First-principles data

⅓ Cl + ⅓ F + ⅓ H on the Si face of 3C-SiC(111) at +2.5% strain was studied in LDA, where its grafting energy equals -0.680 eV per site and its vacuum level relative to the conduction band minimum equals 5.73 eV.

Within LDA, the Si(111) surface with 2/3 ML H and 1/3 ML SH at a strain of +1% is found to have a grafting energy of -0.159 eV per site, an ionization energy of 4.92 eV and a vacuum level relative to the conduction band minimum of 4.51 eV.